{"compound": "Al3Zn2Y3(010) surface", "space_group": "Cmcm", "system": "10.5-Å-thick slab", "method": "HSE06", "remark": "doubtful: it includes the strain energy of another functional's geometry", "γ_surf [J/m²]": 1.02}
{"compound": "GaNi3Mn(010) surface", "space_group": "C2/c", "system": "12.9-Å-thick slab", "method": "HSE06", "remark": "doubtful: it includes the strain energy of another functional's geometry", "γ_surf [J/m²]": 1.82}
{"compound": "CoFe2(11-20) surface", "space_group": "P-6m2", "system": "6.1-Å-thick slab", "method": "PET-OMat-S (machine-learned potential)", "γ_surf [J/m²]": 2.37}
{"compound": "cubic potassium fluorogermanate(110) surface", "system": "5.8-Å-thick slab", "method": "r²SCAN+D3(BJ)", "γ_surf [J/m²]": 0.28}
{"compound": "Zn3S2Te", "space_group": "P63mc", "system": "(10-10) surface, 10.3 Å film", "method": "MACE-MPA-0 (machine-learned potential)", "γ_surf [J/m²]": 0.41}
{"compound": "ZrBa2Li2S5(010) surface", "space_group": "C2/m", "system": "4.0-Å-thick slab", "method": "r2SCAN", "γ_surf [J/m²]": 0.51}
{"compound": "Sn4Rh(110) surface", "space_group": "I41/acd", "system": "4.4-Å-thick slab", "method": "PET-OMAD-S (machine-learned potential)", "γ_surf [J/m²]": 0.76}
{"compound": "Zn3Sr(100) surface", "space_group": "C2/m", "system": "10.6-Å-thick slab", "method": "r2SCAN", "γ_surf [J/m²]": 0.69}
{"compound": "MgCa2Se3(100) surface", "space_group": "Immm", "system": "6.1-Å-thick slab", "method": "PBEsol", "γ_surf [J/m²]": 0.95}
{"compound": "ZnCdSe2(100) surface", "space_group": "Pmn21", "system": "8.2-Å-thick slab", "method": "r2SCAN", "γ_surf [J/m²]": 0.31}
{"compound": "bcc chromium metal(311) surface", "system": "5.5-Å-thick slab", "method": "MS1", "remark": "doubtful: it includes the strain energy of another functional's geometry", "γ_surf [J/m²]": 3.91, "observed": "Cr (Im-3m): mean surface energy = 2.3 J/m² (solid-vapor, at the melting point)"}
{"compound": "AgPt4(10-11) surface", "space_group": "R-3m", "system": "9.5-Å-thick slab", "method": "r2SCAN", "γ_surf [J/m²]": 1.78}
{"compound": "Ba2SrCa", "space_group": "P4mm", "system": "(110) surface, 13.5 Å film", "method": "WC", "γ_surf [J/m²]": 0.59}
{"compound": "Ni5Si", "space_group": "P-62m", "system": "(10-10) surface, 11.0 Å film", "method": "PBEsol", "γ_surf [J/m²]": 2.75}
{"compound": "CuRh5(101) surface", "space_group": "P4/mmm", "system": "10.4-Å-thick slab", "method": "r²SCAN+SOC", "remark": "doubtful: it includes the strain energy of another functional's geometry", "γ_surf [J/m²]": 2.42}
{"compound": "K2NaIrH6", "space_group": "Fm-3m", "system": "(110) surface, 8.5 Å film", "method": "PBEsol", "γ_surf [J/m²]": 0.47}